Simulation summary

1. Ag2Ni2Mn3FePd2(PO4)6 (C2), temperature: 300: Boltzmann equation in PET-OMat, on a structure that the potential relaxed and DFT didn't (remark: without scattering by spins) κ_lat along the b axis at 300 K from the phonon Boltzmann equation with a machine-learned potential 0.95 W/m·K, lattice thermal conductivity along [001] at 300 K obtained by solving the BTE with MLIP force constants 1.10 W/m·K